Simulation summary

[RPBE//rev-vdW-DF2] SiCl(CH3)3 on Mo(110) (remark: the same calculation in rev-vdW-DF2 missed its lab check): adsorption energy (negative if bound) = 0.20 eV, formation energy (against CH4(g), SiH4(g), HCl(g) and H2(g)) = 0.28 eV
[r2SCAN+rVV10] bis(1-dimethylamino-2-propoxo)nickel adsorbed on bare Cu(111), undissociated, 0.67 molecules/nm² (remark: this method missed its lab check; partly dissociated, with a bond stretched by over 18%): adsorption energy (negative if bound) = -2.20 eV
[RPBE-D3//r2SCAN+rVV10] SiMe3(NEt2) adsorbed on hydroxylated monoclinic ZrO2(-111), with 4.5 bridging OH per nm², undissociated, 0.75 molecules/nm² (remark: not checked against measurements): adsorption energy (negative if bound) = -0.96 eV
[RPBE-D3//r2SCAN+rVV10] EtSH adsorbed on Si(100)-(2×1), with one H on each dimer atom, undissociated, 0.85 molecules/nm² (remark: not checked against measurements): adsorption energy (negative if bound) = -0.27 eV
[rev-vdW-DF2] HexSH adsorbed on bare W(110), undissociated, 0.88 molecules/nm² (remark: the same calculation in r2SCAN+rVV10 missed its lab check; at best metastable, as a reacted form is lower in r2SCAN+rVV10): adsorption energy (negative if bound) = -2.04 eV
[vdW-DF2] pyridine adsorbed on bare TiN(100), undissociated, 0.86 molecules/nm² (remark: the same calculation in r2SCAN+rVV10 missed its lab check): adsorption energy (negative if bound) = -0.48 eV
[HSE06-D3//r2SCAN+rVV10] trimethyl(pyrrolidino)silane adsorbed on β-Si3N4(0001) with 6.0 NH2 and 6.0 NH per nm², undissociated, 0.67 molecules/nm² (remark: not checked against measurements): adsorption energy (negative if bound) = -0.73 eV
[r2SCAN+rVV10] SiCl4 adsorbate on chlorinated P2_1/c HfO2(-111), 2.3 terminal and 6.9 bridging Cl nm⁻², undissociated, 0.76 molecules/nm² (remark: not checked against measurements): adsorption energy (negative if bound) = -0.36 eV
[vdW-DF2] atomic O adsorbed on bare Co(0001), coverage 1.19 per nm² (remark: the same calculation in r2SCAN+rVV10 missed its lab check): adsorption energy (negative if bound) = -5.32 eV, adsorption energy (against half a free O2 molecule) = -2.62 eV
[RPBE//rev-vdW-DF2] AlCpCl2 adsorbed on Al-terminated RuAl(100) (remark: the same calculation in rev-vdW-DF2 missed its lab check): adsorption energy (negative if bound) = -1.23 eV, formation energy (against Al(s), CH4(g), HCl(g) and H2(g)) = 3.19 eV
[r2SCAN+rVV10] HCl adsorbed on bare bixbyite-structured In2O3(111), undissociated, 0.56 molecules/nm² (remark: not checked against measurements; at best metastable, as a reacted form is lower in r2SCAN+rVV10): adsorption energy (negative if bound) = -0.40 eV
[r2SCAN+rVV10//rev-vdW-DF2] adsorbed Al(C2H5)2(CH3) on Al-terminated Al3Ta(110) (remark: the same calculation in rev-vdW-DF2 missed its lab check): adsorption energy (negative if bound) = -1.54 eV, formation energy (against Al(s), CH4(g) and H2(g)) = 2.43 eV
[RPA+rSE@PBEsol//r2SCAN+rVV10] HfCl4 on OH-terminated 4H-SiC(0001), all top-layer Si dangling bonds capped by OH, undissociated, 1.02 molecules/nm² (remark: not checked against measurements; an idealized termination): adsorption energy (negative if bound) = -0.39 eV
[r2SCAN+rVV10] CoCp(CO)2 adsorbed on amorphous SiO2 with 4.1 Si-CH3 per nm², undissociated, 0.69 molecules/nm² (remark: not checked against measurements; one small patch, and a learned potential made the glass): adsorption energy (negative if bound) = -0.66 eV
[optB88-vdW//rev-vdW-DF2] SiI4 adsorbed on the Si-terminated (112) surface of tetragonal MoSi2 (remark: the same calculation in rev-vdW-DF2 missed its lab check; an adsorbate has partly split; some starts fell apart, so it may be short-lived): adsorption energy (negative if bound) = -2.17 eV, formation energy (against HI(g), SiH4(g) and H2(g)) = -4.90 eV
[r2SCAN+rVV10] NF3 adsorbed on fluorinated rutile TiO2(110) with 5.2 terminal and 5.2 bridging F per nm², undissociated, 0.87 molecules/nm² (remark: not checked against measurements; depends on the slab's thickness; the surface is metastable, as it has a lower form): adsorption energy (negative if bound) = -0.22 eV
[RPBE-D3//r2SCAN+rVV10] HfCl4 on the Si0.5Ge0.5(100) surface bearing OH on Si and H on Ge of every dimer in the alternate-side configuration, undissociated, 0.82 molecules/nm² (remark: not checked against measurements; one random arrangement of the alloy): adsorption energy (negative if bound) = -1.00 eV
[optB88-vdW//rev-vdW-DF2] CH3CH2OH(ads) on Ru(0001) with an initial EtCp coverage of 1.9 per nm², in-plane cell area 1.59 nm² (remark: the same calculation in rev-vdW-DF2 missed its lab check on clean surfaces): adsorption energy (negative if bound) = -0.75 eV
[optB88-vdW//rev-vdW-DF2] Mo(PF3)6 adsorbed on Si-terminated Mo3Si(110) precovered with 8.9 Si per nm², 2.03 nm² cell (remark: the same calculation in rev-vdW-DF2 missed its lab check on clean surfaces): adsorption energy (negative if bound) = -0.81 eV, change in adsorption energy from the clean surface (positive if weaker) = -0.11 eV
[r2SCAN+rVV10//rev-vdW-DF2] NO adsorbed on the Si-terminated (112) surface of tetragonal WSi2 (remark: the same calculation in rev-vdW-DF2 missed its lab check; the surface itself rearranges): adsorption energy (negative if bound) = -2.72 eV, formation energy (against NH3(g), H2O(g) and H2(g)) = 1.74 eV
[RPBE-D3//r2SCAN+rVV10] adsorbed HCl on a bare β-Ga2O3 (010) surface, undissociated, 0.73 molecules/nm² (remark: not checked against measurements; the surface is metastable, as it has a lower form; at best metastable, as a reacted form is lower in r2SCAN+rVV10): adsorption energy (negative if bound) = -0.21 eV
[rev-vdW-DF2//r2SCAN+rVV10] CF2/hydroxylated bixbyite Y2O3(111), bridging OH density 3.1 nm⁻², undissociated, 0.52 molecules/nm² (remark: not checked against measurements; at best metastable, as a reacted form is lower in r2SCAN+rVV10): adsorption energy (negative if bound) = -2.20 eV
[rev-vdW-DF2] CH3C(CH2)CH3 adsorbed on Al-terminated θ-CuAl2(001) (remark: this method missed its lab check): adsorption energy (negative if bound) = -0.97 eV, formation energy (against CH4(g) and H2(g)) = 2.32 eV
[optB88-vdW//rev-vdW-DF2] adsorbed SiHI3 on Si-terminated NbSi2(10-12) (remark: the same calculation in rev-vdW-DF2 missed its lab check; an adsorbate has partly split; some starts fell apart, so it may be short-lived): adsorption energy (negative if bound) = -1.58 eV, formation energy (against HI(g), SiH4(g) and H2(g)) = -3.65 eV